Computed values

| crystal | space group | system | method | remark | result |
|---|---|---|---|---|---|
| reaction Rh(EtCp)(chd)* → Rh(cyclo[C(CHCH3)CHCHCHCH])(chd)* + H* on Rh(111) precovered with 7.6 O per nm² | - | 1.57 nm² cell, chd: 1,3-cyclohexadiene | RPBE//rev-vdW-DF2 | the layer has a lower arrangement that the search missed; the barrier may be too high, as the path starts above the reactants' lowest state; counts from the reactant's rearranged layer; the top may be too high, as its layer is in a higher form than the reactant's; the search may have missed a lower arrangement of the layer; it binds differently on the clean surface | energy of the transition state less that on the clean surface, both relative to the gas 0.97 eV |
| the reaction MoI4(g) + NH3(g) → MoN(s) + 3/2 H2(g) + 2 I2(g) | - | - | rev-vdW-DF2 | this method missed its lab check, putting depositions too far uphill | electronic reaction energy 0.68 eV; reaction free energy with each gas at 1 bar (200 °C) -0.24 eV; reaction free energy with each gas at 1 bar (300 °C) -0.36 eV; reaction free energy with each gas at 1 bar (400 °C) -0.48 eV |
| cubic diamond (C) | - | Mg–O complex (MgC–OC), charge 0, spin 1, about Cs symmetry, nucleus: C with 3 C at 1.49 to 1.50 Å and 1 Mg at 2.43 Å, with the most spin | r2SCAN on HSE06 geometries | the ground state is unsure; in a test radical the isotropic part was over 25% off the all-electron value | isotropic ¹³C hyperfine coupling a 96.3 MHz; axial ¹³C hyperfine coupling b (A∥ = a + 2b) 39.9 MHz |
| a-Si3N4 with 4.3 NH2/nm² and 4.3 NH/nm² | - | surface N atom (bonded to H and Si, and to C of the adsorbate; donating an H bond to N; 0.6 Å below the adsorbate-free surface's top heavy atom) beside reacted 2,2,6,6-tetramethyl-3,5-heptanedione (enol) (inserted into a surface Si-N bond), adsorbate coverage of 0.43 per nm² | HSE06 ΔSCF on r2SCAN+rVV10 geometries | its lab check passed, but had no case like this; one small patch, and a learned potential made the glass; the surface is metastable, as it has a lower form; other products may be lower | core-level N 1s binding energy (from the vacuum level of the adsorbate-free surface, calibrated to one measured line) 401.63 eV; core-level N 1s binding-energy shift (relative to the substrate's own line) 0.55 eV |
| amorphous HfO2 surface model (OH coverage = 6.7 nm⁻²) | - | band of the O-H stretch of OH bonded to Hf (one mode per cell) at the reacting site before the step O-H* + MoO2Cl2 → O-MoO2Cl* + HCl, supercell cross-section 1.2 nm² | r2SCAN+rVV10 | such values missed their lab check in r2SCAN+rVV10; one small patch, and a learned potential made the glass | harmonic wavenumber 3841 cm-1; anharmonic wavenumber (Morse estimate) 3654 cm-1; harmonic wavenumber with D in place of H 2797 cm-1 |
| zinc-blende GaP | F-43m | Tc on Ga's site, charge -1, spin 1/2, about C3v symmetry, nucleus: Ga with 4 P at 2.34 to 2.37 Å, 3.93 Å from the atom with the most spin, mean of 3 alike | HSE06 | the isotropic part lacks core polarization | principal ⁶⁹Ga hyperfine value (smallest in size) 234 MHz; principal ⁶⁹Ga hyperfine value (middle in size) 237 MHz; principal ⁶⁹Ga hyperfine value (largest in size) 257 MHz |
| ZnF2 in its bulk form | P42/mnm | etch reaction ZnF2(s) + 2 CH3CN(g) → ZnF2(CH3CN)2(g) | RPBE//r2SCAN+rVV10 | only r2SCAN+rVV10 has a lab check's verdict | overall reaction energy per atom removed 0.78 eV |
| SiO2(101) (α-cristobalite, 4.9 single silanols/nm²) | - | band of the bend of OH bonded to Si (mixed with the Si-O stretch of O bonded to B and Si; Si-O stretch of OH bonded to Si; 2 modes per cell) at the reacting site after the step O-H* + BCl3 → O-BCl2* + HCl, supercell cross-section 1.6 nm² | r2SCAN+rVV10 | not checked against measurements; the product may have lower forms | infrared intensity (per cell, field normal to the surface) 58 km/mol |
| diamond-cubic Ge | - | In-vacancy complex (InGe–VGe), most favourable atomic arrangement for each defect charge | DD-r2SCAN | the spin is unsure | transition level above valence band (-1/-2) 0.39 eV; pressure coefficient of the transition level's height above the valence band (-1/-2) 10 meV/GPa; pressure coefficient of the transition level's depth below the conduction band (-1/-2) 39 meV/GPa |
| *CH2CN → *CHCN + *H on the Al/Ru-terminated RuAl(110) facet | - | - | RPBE//rev-vdW-DF2 | not checked against measurements | reaction energy (each species adsorbed separately) 0.26 eV |
| elementary step Ir(CH2CHCH2)3* → Ir(CH2CHCH2)2(CH2CCH2)* + H* on NH-covered Ir(111) with 3.7 preadsorbed NH per nm² | - | cell cross-section 1.61 nm^2 | r2SCAN+rVV10//rev-vdW-DF2 | the same calculation in rev-vdW-DF2 missed its lab check on clean surfaces' barriers; counts from the reactant's rearranged layer; the top may be too high, as its layer is in a higher form than the reactant's; the search may have missed a lower arrangement of the layer; the barrier may be too low, as DFT didn't follow the whole path; it binds differently on the clean surface | energy of the transition state less that on the clean surface, both relative to the gas 0.54 eV |
| Ni2Si | Pnma | Hf incorporated on the Ni sublattice (HfNi), most favorable crystallographically distinct site, rich conditions limited only by the pure elements or spontaneous vacancies, no other intermetallics or compounds included | r²SCAN | not checked against measurements | solution energy (Ni-rich, Hf from bulk Hf) 0.89 eV; solution energy (Si-rich, Hf from bulk Hf) 0.10 eV |
| gaseous SeH(NiPr2) | - | name: (diisopropylamido)hydridoselenium | ωB97X-D3(BJ) | - | Se-H distance (center to ligand) 1.482 Å; Se-N distance 1.820 Å; H-Se-N angle 101 degrees |
| (0001) face of bare cobalt | - | ordered monolayer of the phosphonic acid C12H11O3P (R-PO(OH)2 → RPO3H* + ½ H2, R = biphenyl-4-yl), molecular coverage 3.81 nm⁻², 2 per periodic cell | rev-vdW-DF2 | - | mean number of bonds to the surface 2.5 per molecule; mean bond length from the molecule's O to the surface's Co 2.09 Å |
| In on As's site near the interface of HfO2 on In-terminated InAs(001) | - | 8.2 Å into the InAs from interface 1, the upper cation-terminated (001) face of InAs against HfO2, at a site bonded to 4 In | HISS | one site in one model; the same calculation in HSE06 missed its lab check | effective correlation energy U (charge 0) 0.34 eV; effective correlation energy U (charge -1) 0.35 eV |
| wurtzite AlN | P6_3mc | Y–Zn complex (YAl–ZnAl), charge 0, spin 1/2, about Cs symmetry, nucleus: Zn with 4 N at 1.97 to 2.07 Å, part of the defect, 2.07 Å from the atom with the most spin | HSE06 | - | quadrupole coupling eQVzz/h of ⁶⁷Zn 31.7 MHz; field-gradient asymmetry η 0.16; net spin on the atom (in its Voronoi cell) 0.032 electrons; net s spin on the atom (in its PAW sphere) -0.008 electrons; net p spin on the atom (in its PAW sphere) 0.007 electrons; net d spin on the atom (in its PAW sphere) 0.038 electrons |
| amorphous In-Zn-O with In:Zn = 1:2 | - | O atom (bonded to 3 In and 1 Zn; 3.62 Å from the defect) at an O vacancy (charge +2; the missing O was bonded to 2 In and 2 Zn; nearest metals Zn at 1.9 Å, In at 1.9 Å, Zn at 2.0 Å, In at 2.5 Å and Zn at 3.0 Å) | LAK on r2SCAN geometries | such values missed their lab check; a learned potential made the glass | quadrupole coupling C_Q of ¹⁷O 2.55 MHz |
| layered hexagonal AlN alloyed with Mg and Si (8.33% and 8.33% of the cation sublattice, respectively), flat layers imposed | - | in-plane lattice fixed to that of wurtzite (0001) at -2% biaxial strain, one Al40Mg4Si4N48 special quasirandom structure | HSE06 on r2SCAN+rVV10 geometries | this method missed its lab check | theoretical band gap (counting any defect levels) 4.7 eV |
| hydroxyl-terminated α-Al2O3(0001) at a bridging OH coverage of 15.3 nm⁻² | - | Al atom (in CH3AlClO3; bonded to C and Cl, and to 3 O of the surface) of the adsorbed product of the step O-AlMeCl* + O3 → O-AlCl(CH2-OOOH)* (earlier: AlMe2Cl monomer binds at O-H and loses Me as CH4), adsorbate coverage of 0.73 per nm² | PBEsol ΔSCF on r2SCAN+rVV10 geometries | its lab check passed, but had no case like this; its calibration, in a metal, may not carry over; the product may have lower forms | core-level Al 2p3/2 binding energy (from the vacuum level of the adsorbate-free surface, calibrated to one measured line) 77.82 eV |
| amorphous Ga-Zn-O with Ga:Zn = 1:5 | - | Ga atom (bonded to 5 O; 2.75 Å from the defect) at an O vacancy holding two H (charge +2; as one H on metal and a hydroxyl; the missing O was bonded to 4 Zn; nearest metals Zn at 1.9 Å, Zn at 2.0 Å, Zn at 2.4 Å, Zn at 2.7 Å and Zn at 3.5 Å) | HSE06 on r2SCAN geometries | such values missed their lab check; a learned potential made the glass | quadrupole coupling C_Q of ⁷¹Ga 15.3 MHz |
| a-InGaZnO (In:Ga:Zn = 2:1:3) | - | O atom (bonded to 3 In and 1 Zn; 3.24 Å from the defect) at interstitial H (charge -1; as H on metal; nearest metals Zn at 1.9 Å, In at 1.9 Å, Zn at 2.1 Å, Zn at 2.2 Å and In at 3.4 Å) | r²SCAN | such values missed their lab check; a learned potential made the glass; usually not the lowest form at this charge; includes a lasting rearrangement of the glass | quadrupole coupling C_Q of ¹⁷O -0.98 MHz; field-gradient asymmetry η 0.77 |
| HfZrO4 | Pc | Mn on Hf's site, polar orthorhombic phase, Hf and Zr in alternate (001) planes, charge -1, spin 2, about C1 symmetry, nucleus: Zr with 7 O at 2.04 to 2.25 Å, 3.37 Å from the atom with the most spin | r2SCAN on HSE06 geometries | hardly checked against measurements for such a metal; the isotropic part lacks core polarization; in a test radical the isotropic part was over 25% off the all-electron value | axial ⁹¹Zr hyperfine coupling b (A∥ = a + 2b) -0.28 MHz |
| *CH2C(C)NCCHN → *CHC(C)NCCHN + *H on the Co/Si-terminated CoSi2(110) facet | - | - | rev-vdW-DF2 | not checked against measurements | reaction energy (each species adsorbed separately) 0.22 eV |
| reaction CO* → C* + O* on Si-terminated TaSi2(10-12) precovered with 15.7 Si per nm² | - | cell cross-section 1.53 nm^2 | harmonic transition-state theory on RPBE//rev-vdW-DF2 | an adsorbed state may be short-lived; the layer has a lower arrangement that the search missed; the saddle has no imaginary mode on a rigid slab; the surface itself rearranges; the layer is metastable | log10 of the forward rate constant in s⁻¹ (200 °C) 1.4; log10 of the forward rate constant in s⁻¹ (300 °C) 3.2; log10 of the forward rate constant in s⁻¹ (400 °C) 4.5 |